Computed values

Ti4Ag3Au3 in Cmmm by DFT (PBEsol) (remark: doubtful: the cell and its end members may not have kept one structure) => excess enthalpy over a mechanical mixture of I4/mmm Ti2Au3 and I4/mmm Ti2Ag3 -23.40 meV per atom
CaMg6Y2 in P-31m, V_Ca (q = 0) center, supercell size: 54 atoms by HISS => average DOS within approximately ±0.4 eV of the Fermi level 0.637 states/eV per atom
Cd2Zn3SSe4 in C2, (100) surface, 9.1 Å slab by DFT (r2SCAN) => electron affinity 4.24 eV
CaNi2Ga2 in I4/mmm by DFT (PBEsol) => E_f -0.40 eV/atom
CaZrNi2Sb2 in R3m, (11-20) surface, 8.7 Å slab by DFT (PBEsol) => electron affinity 3.64 eV
Ti2MoAl8Ni in P3m1 by hybrid DFT (HSE06) (remark: doubtful: it includes the strain energy of another functional's geometry) => E_f -0.31 eV/atom
TaWMo2Se8 in Cm, Nb_Mo center (site 1 of 2), 1 out of 4 by TM (remark: doubtful: it includes the strain energy of another functional's geometry) => substitutional energy -0.53 eV
Fe3Ni2 in Pmna, (001) surface, 11.3 Å slab by DFT (LDA) => calculated band gap 0.00 eV
Cd5SSe4 in I-4m2, (100) surface, 6.4 Å slab by hybrid DFT (HSE06) => calculated minimum direct band gap 2.329 eV
Ca3ZnAl3Ge2 in P-62m, V_Ca (q = 0) center, 27-atom supercell, referenced to the pure elements by DFT (r2SCAN) => formation energy 2.50 eV
Ti4SnBiN2 in P-6m2 by DFT (r2SCAN) => average DOS within approximately ±0.4 eV of the Fermi level 0.565 states/eV per atom
Mg2Ag3In in P-3m1 by PET-OMAD-S (machine-learned potential) (remark: without LO-TO splitting) => highest Γ-point phonon frequency 228 cm^-1
CaPd4Ge2 in P42/mnm by hybrid DFT (HSE06) => calculated band gap 0.00 eV
GaAl4Sb5 in I-4, V_Sb (q = 0) center (next to 3 Al and 1 Ga), 30-atom supercell, referenced to the pure elements by DFT (PBEsol) => formation energy 3.29 eV
Mg4Pt2Ag in R-3m, Cu_Ag center, 1 out of 4 by DFT (LDA) => average DOS within approximately ±0.4 eV of the Fermi level 0.341 states/eV per atom
Li2TlI3 in P-4m2 by WC => bulk modulus B 17 GPa
WMoPt4 in P4/mmm, (110) surface, 5.8 Å slab by DFT (r2SCAN) => γ_surf 2.68 J/m^2
Y3NiAlS7 in P63, P substituting for S (site 3 of 3), 1 in 14 by DFT (PBEsol) (remark: doubtful: two programs disagree under PBEsol) => net spin magnetisation per cell 2.943 Bohr magnetons
Ba8Bi5Te in I-4, neutral Te-on-Bi antisite (site 2 of 2), 28-atom cell by r2SCAN+SOC (remark: doubtful: the average over energy may be far from the value at the Fermi level itself, and can even change the other way) => average DOS within approximately ±0.4 eV of the Fermi level 0.377 states/eV per atom
VPd2 in Immm, (100) surface, 9.4 Å slab by DFT (PBEsol) => mean nearest-neighbour (NN) spacing 2.566 Å, film thickness measured between the outermost atomic centers 8.036 Å, minimum interatomic distance 2.335 Å
MnAsSe, (001) film, about 8 Å thick (on the ordered crystal's own axes), with Sb for the outermost As by PBEsol+DMFT => largest persistent d-electron local moment in the paramagnet 3.213 Bohr magnetons, max. instantaneous d moment 3.427 Bohr magnetons
Ti2NbAl3 in P-3m1, W_Nb center, 1 out of 6 by DFT (PBEsol) => substitutional energy 0.26 eV
CrHfCN in P3m1, V_C (q = 0) center (site 2 of 3), supercell size: 48 atoms by DFT (PBEsol) => average DOS within approximately ±0.4 eV of the Fermi level 0.513 states/eV per atom, spin polarisation in the vicinity of the Fermi level 46.20 %, net spin magnetisation per cell 23.32 Bohr magnetons, largest single-site spin moment (m_max) 2.087 Bohr magnetons
YGaGe in P3m1, neutral Y vacancy, 24-atom cell by DFT (r2SCAN) => average nearest-neighbor outward relaxation at the defect site -0.069 Å, maximum host-atom displacement 0.117 Å
BaCa3Sr4Cd8 in R3m by hybrid DFT (HSE06) => calculated band gap 0.00 eV
Mg3ZnGa4 in P-1, neutral Zn vacancy, 32-atom cell, from the pure elements by DFT (PBEsol) => formation energy 0.41 eV
W2IrRh5 in Amm2 by RPA@r2SCAN => E_f -0.31 eV/atom
RhGa4 in P-421c by SevenNet-0 (machine-learned potential) (remark: doubtful: it relaxed to a cell whose proportions differ from the given one's by over 8%) => average volume per atom 17.2 Å^3/atom
HfTiSe3Te in P21/m, vanadium incorporated on the Ti sublattice, 1 out of 4 by rVV10 (remark: doubtful: the average over energy may be far from the value at the Fermi level itself, and can even change the other way) => average DOS within approximately ±0.4 eV of the Fermi level 0.405 states/eV per atom
Ti4NiCu in P4/mmm by DFT (PBEsol) => bulk modulus B 145 GPa
YScCS in P63mc by DFT (PBEsol) => average volume per atom 16.7 Å^3/atom
Ti2IrRh9 in P4/mmm, neutral Ir vacancy, 48-atom cell by DFT (PBEsol) => average DOS within approximately ±0.4 eV of the Fermi level 0.918 states/eV per atom